InGaZnO4 (P2/m), W on In's site next to a vacancy of Ga, Ga and Zn ordered in rows, charge +2, spin 1, on the In site with 6 O at a mean 2.19 Å, about C1 symmetry, nucleus: W with 7 O at 1.79 to 2.44 Å, part of the defect, 4.5 Å from the atom with the most spin
functional: hybrid DFT (HSE06)
remark: transition-metal guests' couplings missed their lab check; the PAW potential made test molecules' isotropic parts too large; the isotropic part lacks core polarization; in a test radical the isotropic part was over 25% off the all-electron value
principal ¹⁸³W hyperfine coupling constant (smallest in magnitude): 0.03 MHz
principal ¹⁸³W hyperfine coupling constant (second largest in magnitude): 0.05 MHz
tungsten-183 hyperfine interaction tensor eigenvalue of greatest magnitude: 0.13 MHz

diamond cubic Si (Fd-3m), substitutional W dopant (W_Si), charge 0, spin 1, about Td symmetry, nucleus: W with 4 Si at 2.44 to 2.45 Å, part of the defect and with the most spin
functional: hybrid DFT (HSE06)
remark: transition-metal guests' couplings missed their lab check; much of the isotropic part may be the PAW potential's error; the PAW potential made test molecules' isotropic parts too large; the orbital term is left out, and may be large; the isotropic part lacks core polarization; in a test radical the isotropic part was over 25% off the all-electron value
principal ¹⁸³W hyperfine coupling constant (smallest in magnitude): -37.8 MHz
principal ¹⁸³W hyperfine coupling constant (second largest in magnitude): -37.8 MHz
tungsten-183 hyperfine interaction tensor eigenvalue of greatest magnitude: -37.8 MHz

baddeleyite-type HfO₂, W in an interstitial position (Wᵢ), charge -1, spin 1/2, about C1 symmetry, nucleus: W with 5 O at 2.11 to 2.28 Å and 2 Hf at 2.55 to 2.58 Å, part of the defect and with the most spin
functional: hybrid DFT (HSE06)
remark: transition-metal guests' couplings missed their lab check; much of the isotropic part may be the PAW potential's error; the PAW potential made test molecules' isotropic parts too large; the orbital term is left out, and may be large; the isotropic part lacks core polarization; in a test radical the isotropic part was over 25% off the all-electron value
principal ¹⁸³W hyperfine coupling constant (smallest in magnitude): 7.52 MHz
principal ¹⁸³W hyperfine coupling constant (second largest in magnitude): -30.9 MHz
tungsten-183 hyperfine interaction tensor eigenvalue of greatest magnitude: -80.9 MHz